Computed values

| compound | symmetry | method | remark | formation energy from the elements [eV per atom] |
|---|---|---|---|---|
| Nb2SO3 | Pm | rVV10 | - | -2.05 |
| NiLaSr2 | P4mm | vdW-DF-cx | - | 0.02 |
| Ni5Mo | P-62m | vdW-DF-cx | - | -0.06 |
| InCoMn2 | P4mm | AM05 | doubtful | 0.21 |
| InAg3La2 | Cm | BLYP | doubtful: it includes the strain energy of another functional's geometry | -0.39 |
| BiCdCa | I4/mmm | BEEF-vdW | - | -0.47 |
| Al8Zr3Y | R3m | optB88-vdW | - | -0.53 |
| In2CdZn3P2N8 | P1 | GGA-PBEsol | - | -0.32 |
| GaInSb | P63/mmc | rVV10 | - | 0.04 |
| MgCaAsH | P4/nmm | GGA-PBEsol | - | -0.77 |
| Al2Ga3P4Sb | R3m | HSE06 | - | -0.50 |
| Sr2Ca2Mg2SbAsP2 | Cm | HSE06 | - | -1.15 |
| Zn3BeSTe3 | R3m | HSE06 | - | -0.63 |
| CsGeSbBr6 | P312 | optB88-vdW | doubtful: it includes the strain energy of another functional's geometry | -1.15 |
| ScZn2Al | P4/mmm | HSE06 | doubtful: it includes the strain energy of another functional's geometry | -0.34 |
| Al2Ni3Co | P2/m | vdW-DF | doubtful: it includes the strain energy of another functional's geometry | -0.37 |